DFT results

Task: estimate the BEEF-vdW result for the (11-20) surface of Pd2Cu7 in P-31m (6.8 Å film).
Answer: workfunction 4.87 eV

Q: What does DFT (LDA) give for the (110) surface of Ni5Ga4Al in P4/mmm (8.2 Å film)?
A: The workfunction is 4.93 eV.

Task: estimate the DFT-HSE06 result for the (110) surface of Sc8C2N3 in C2/m (11.0 Å film).
Answer: workfunction 3.26 eV

Q: What does DFT-PBEsol give for the (10-11) surface of Nb6Cu7 in R-3m (4.2 Å film)?
A: The workfunction is 4.23 eV.